[HSE06 with spin-orbit coupling] PbHg2Te4 (I-4): HSE06+SOC band gap = 0.00 eV, topological gap (HSE06) = 0.00 eV
[HSE06 with spin-orbit coupling] NaCuIn2Te4 (I-42m): HSE06+SOC band gap = 0.67 eV, E_inv (HSE06, negative for inverted bands) = 0.74 eV